Crystal	Symmetry	System	Functional	Remark	Result
Fe13Ge3	Pm-3m, No. 221	W on the Fe site (W_Fe) (site 2 of 4), 1 out of 26	r²SCAN	-	lattice constant a 5.776 Å; mean distance from the doped site to its 8 nearest neighbours 2.509 Å; change in volume per atom 0.506 %
AgHg2BSe4	I-4, No. 82	Mg on the Ag site (Mg_Ag), 1 out of 4	HSE06	doubtful: it includes the strain energy of another functional's geometry	substitution energy -1.28 eV
ZrNi5Al4 (110)	P4/mmm, No. 123	slab thickness = 6.1 Å	HISS	doubtful: it includes the strain energy of another functional's geometry	surface energy 1.71 J/m2
InCrO3 (0001)	R-3, No. 148	slab thickness = 9.4 Å	HSE06	-	electron affinity 2.79 eV
Ti2CrSi2	P4/mbm, No. 127	-	optB86b-vdW	doubtful: it includes the strain energy of another functional's geometry	energy of formation -0.61 eV/atom
Ti8Ru3Pd	P4/mmm, No. 123	neutral Ti-on-Ru antisite defect (Ti_Ru) (site 2 of 2), 48-atom supercell	r²SCAN+SOC	-	density of states within about 0.4 eV of the Fermi level 0.894 states/eV per atom
Ca2Ni4PAs3	C222, No. 21	Si on the As site (Si_As) (4-fold site), 1 out of 9	r²SCAN	-	lattice constant a 5.710 Å; lattice constant b 5.720 Å; lattice constant c 9.535 Å; mean distance from the doped site to its 4 nearest neighbours 2.254 Å; change in volume per atom -1.052 %
PtCuAl4	C2/m, No. 12	neutral missing Al atom (v_Al) (next to 1 Cu and 3 Pt), 36-atom supercell	mBEEF	doubtful	density of states within about 0.4 eV of the Fermi level 0.340 states/eV per atom